Simulation summary

Q: What does DFT-LDA give for a gallium dopant on a silicon site (next to 4 C) in Si4C3Ge (Amm2, #38) (1 in 16) (remark: doubtful: it includes the strain energy of another functional's geometry)?
A: The energy of substitution is -0.5 eV.

Q: What does DFT (PBE) give for a copper dopant on a palladium site in PdSe (P-3m1, #164) (1 in 18)?
A: The energy of substitution is 0.4 eV.

Task: estimate the DFT-LDA result for a lead dopant on an indium site in ordered In0.5Ga0.5S0.5Se0.5 (R3m, #160) (1 in 7) (remark: doubtful: it includes the strain energy of another functional's geometry).
Answer: energy of substitution 1.5 eV

Q: What does PET-OMat-S (machine-learned potential) give for I substituting for Se in a sheet of SiSSe (1 in 12)?
A: The energy of substitution is 0.4 eV.

Q: What does DFT (PBE) give for Ag substituting for Pd in CaPdBr6 (R-3) (1 in 4)?
A: The energy of substitution is 1.5 eV.

Q: What does PET-OMat-S (machine-learned potential) give for a bismuth dopant on a selenium site (site 3 of 3) in a sheet of ordered Sb2Se1.5Te1.5 (1 in 6)?
A: The energy of substitution is 0.9 eV.

Task: estimate the rev-vdW-DF2 result for a niobium dopant on a vanadium site in HfVTe4 (P2/m, #10) (1 in 4).
Answer: energy of substitution -0.3 eV

Q: What does AM05 give for a sulfur dopant on a nitrogen site (next to 1 In and 3 Sc) in ordered Sc0.5In0.5N (Pmn2_1, #31) (1 in 16) (remark: doubtful: it includes the strain energy of another functional's geometry)?
A: The energy of substitution is 0.8 eV.

Task: estimate the PET-OMat-S (machine-learned potential) result for a magnesium dopant on a lithium site in LiAl (I4_1/amd, #141) (under -0.75% of biaxial strain in the (001) plane, 1 in 16).
Answer: energy of substitution 0.8 eV

Q: What does DFT (PBEsol) give for a gallium dopant on a germanium site in LiGeTaO5 (C2/c, #15) (1 in 4)?
A: The energy of substitution is 1.8 eV.

Q: What does DFT-LDA give for Hf substituting for Te in Cs2TeI6 (Fm-3m) (1 in 4) (remark: doubtful: it includes the strain energy of another functional's geometry)?
A: The energy of substitution is -3.9 eV.

Task: estimate the DFT (PBE) result for a zirconium dopant on a hafnium site (site 2 of 3) in Hf5TiN6 (P-3m1, #164) (1 in 20) (remark: doubtful).
Answer: energy of substitution -0.1 eV

Q: What does DFT-LDA give for a gallium dopant on a germanium site (next to 1 S and 2 Se) in ordered Sn0.25Ge0.75S0.25Se0.75 (Pm, #6) (1 in 12) (remark: doubtful: it includes the strain energy of another functional's geometry)?
A: The energy of substitution is 0.2 eV.

Task: estimate the PBE+D3(BJ) result for Cl substituting for Se (site 1 of 2) in gamma-InSe (R3m) (1 in 14).
Answer: energy of substitution 0.4 eV

Q: What does PET-OMat-S (machine-learned potential) give for a lithium dopant on a lead site (site 3 of 3) in Pb3ZrTi2O9 (P4mm, #99) (1 in 6)?
A: The energy of substitution is -0.4 eV.

Q: What does DFT (PBEsol) give for an oxygen dopant on a nitrogen site (site 1 of 2) in orthorhombic MgSiN2 (Pna2_1, #33) (1 in 16)?
A: The energy of substitution is 0.4 eV.

Task: estimate the PET-OMAD-S (machine-learned potential) result for an aluminum dopant on a zinc site in Pt6ZnSn (P4/mmm, #123) (1 in 4).
Answer: energy of substitution -1.5 eV

Q: What does DFT (PBEsol) give for a tin dopant on an aluminum site in LiAlS2 (R3m, #160) (1 in 7)?
A: The energy of substitution is 2.1 eV.

Task: estimate the DFT (PBE) result for an antimony dopant on a germanium site (site 2 of 2) in ordered Ge2.5Si0.5N4 (I-4, #82) (1 in 10).
Answer: energy of substitution 3.4 eV

Task: estimate the DFT (PBE) result for an indium dopant on a zirconium site in ordered Ti0.5Zr0.5S1.5Se0.5 (P3m1, #156) (1 in 4) (remark: doubtful: it includes the strain energy of another functional's geometry).
Answer: energy of substitution 4.5 eV

Q: What does DFT (PBE) give for an oxygen dopant on a nitrogen site in Hf3ZnN (Cmcm, #63) (1 in 6)?
A: The energy of substitution is -1.3 eV.

Q: What does DFT-LDA give for an antimony dopant on a bismuth site in KBi2 (Fd-3m, #227) (1 in 16)?
A: The energy of substitution is 0.1 eV.

Q: What does DFT (PBE) give for a bismuth dopant on a sulfur site (site 2 of 2) in ordered MoSSe0.5Te0.5 (P3m1, #156) (1 in 8) (remark: doubtful: it includes the strain energy of another functional's geometry)?
A: The energy of substitution is 2.0 eV.

Task: estimate the DFT (PBE) result for a silicon dopant on a gallium site (site 6 of 6) in Ga6AsSb5 (Cm, #8) (1 in 18) (remark: doubtful: it includes the strain energy of another functional's geometry).
Answer: energy of substitution 1.0 eV

Q: What does AM05 give for a gold dopant on a ruthenium site in ZrRuP (P31m, #157) (1 in 9) (remark: doubtful: it includes the strain energy of another functional's geometry)?
A: The energy of substitution is 1.5 eV.

Task: estimate the DFT (r2SCAN) result for O substituting for C in LiC6 (Cmmm) (1 in 24) (remark: doubtful: it includes the strain energy of another functional's geometry).
Answer: energy of substitution 2.0 eV

Q: What does DFT (PBE) give for a nitrogen dopant on a sulfur site (site 3 of 3) in Al2S3 (Cc, #9) (1 in 18)?
A: The energy of substitution is 2.5 eV.

Task: estimate the PET-MAD-S 1.6 (machine-learned potential) result for a tin dopant on a gallium site (site 1 of 3) in ordered TiGa0.75Al0.25 (Pmmm, #47) (1 in 12).
Answer: energy of substitution 0.6 eV

Task: estimate the DFT (PBEsol) result for a gallium dopant on a zinc site (site 1 of 2) in 4H-ZnS (1 in 16).
Answer: energy of substitution 1.6 eV

Q: What does revPBE give for a molybdenum dopant on a titanium site in TiTaSi4 (F222, #22) (1 in 6) (remark: doubtful: it includes the strain energy of another functional's geometry)?
A: The energy of substitution is 0.7 eV.

Task: estimate the PET-OMat-S (machine-learned potential) result for a lead dopant on an aluminum site in AlB2P3 (P3m1, #156) (1 in 4).
Answer: energy of substitution 3.0 eV

Task: estimate the MACE-MPA-0 (machine-learned potential) result for a titanium dopant on a niobium site in rhombohedral KNbO3 (R3m, #160) (1 in 7).
Answer: energy of substitution 0.5 eV